We ran DFT-r2SCAN on gadolinium replacing lanthanum in delafossite LaCuO₂ in R3̄m (1 in 13) and found that its total spin moment m_s of the cell is 7 Bohr magnetons and its highest spin magnetic moment among all atomic sites is 6.741 Bohr magnetons.

We ran DFT-PBEsol on gallium replacing zinc in tetragonal ZnAl₂Te₄ in P4̄2m (1 in 4) (remark: doubtful: the moment doesn't fit the electron count, so bands are partly filled on this k-mesh) and found that its total spin moment m_s of the cell is 0.878 Bohr magnetons and its highest spin magnetic moment among all atomic sites is 0.170 Bohr magnetons.

We ran DFT-r2SCAN on a neutral phosphorus vacancy (site 1 of 6) in trigonal GaAlBP₃ in P3m1 (48-atom cell) and found that its total spin moment m_s of the cell is 1 Bohr magnetons and its highest spin magnetic moment among all atomic sites is 0.378 Bohr magnetons.

We ran DFT-r2SCAN on a neutral germanium vacancy in rhombohedral MgY₂GeO₆ in R3̄ (40-atom cell) and found that its total spin moment m_s of the cell is 4 Bohr magnetons and its highest spin magnetic moment among all atomic sites is 0.523 Bohr magnetons.

We ran r2SCAN+D3(BJ) on titanium replacing scandium (4-fold site) in monoclinic Sc₂I₃ in C2/m (25% Ti) and found that its total spin moment m_s of the cell is 1 Bohr magnetons and its highest spin magnetic moment among all atomic sites is 0.957 Bohr magnetons.

We ran DFT-r2SCAN on bismuth replacing selenium in tetragonal GeSe₂ in I4̄2d (1 in 32) and found that its total spin moment m_s of the cell is 1 Bohr magnetons and its highest spin magnetic moment among all atomic sites is 0.352 Bohr magnetons.

We ran DFT (LDA) on P substituting for S in MoSTe in Pnma (1 in 8) (remark: doubtful) and found that its total spin moment m_s of the cell is 0.196 Bohr magnetons and its highest spin magnetic moment among all atomic sites is 0.028 Bohr magnetons.

We ran SCAN+rVV10 on a neutral aluminum vacancy in tetragonal GaAlN₂ in P4/nmm (32-atom cell) and found that its total spin moment m_s of the cell is 2.985 Bohr magnetons and its highest spin magnetic moment among all atomic sites is 0.438 Bohr magnetons.

When arsenic replacing selenium (next to 4 Cd) in trigonal Cd₃Hg₃S₄Se₂ in P3m1 (1 in 6) is calculated with M06-SX (remark: doubtful), the total spin moment m_s of the cell is 0.000 Bohr magnetons and the highest spin magnetic moment among all atomic sites is 0.001 Bohr magnetons.

When a neutral chromium vacancy in monoclinic NbCr₂Se₆ in C2/m (27-atom cell) is calculated with DFT-HSE06, the total spin moment m_s of the cell is 13.52 Bohr magnetons and the highest spin magnetic moment among all atomic sites is 3.094 Bohr magnetons.

When a neutral Cl vacancy (next to 5 Li) in Li5CrCl8 in Cmmm (28-atom cell) is calculated with DFT-PBEsol, the total spin moment m_s of the cell is 7 Bohr magnetons and the highest spin magnetic moment among all atomic sites is 3.057 Bohr magnetons.

When a neutral F vacancy in NaSrCuF6 in P312 (27-atom cell) is calculated with DFT-PBEsol, the total spin moment m_s of the cell is 5 Bohr magnetons and the highest spin magnetic moment among all atomic sites is 1.114 Bohr magnetons.